Computed values

| formula | system | theory | remark | highest phonon wavenumber at q = 0 (without LO–TO splitting) [1/cm] |
|---|---|---|---|---|
| PtO2 | sheet, +1.6% biaxial strain in its plane | LDA | without LO-TO splitting | 571 |